crystal & case & functional & mean bond length ⟨d(Ta–Cl)⟩ [Å] & mean bond length ⟨d(Ta–N)⟩ [Å] & mean bond length ⟨d(Ta–O)⟩ [Å] & shortest intermolecular C···H distance [Å] & intermolecular d$_{min}$(H···H) [Å] & shortest intermolecular O···H distance [Å] \\
\hline
solid Ta(dmamp)2(NtBu)Cl & crystal of discrete molecules packed in P21/c, 4 f.u. in the primitive cell & rev-vdW-DF2 & 2.440 & 2.274 & 1.961 & 2.68 & 2.20 & 2.68 \\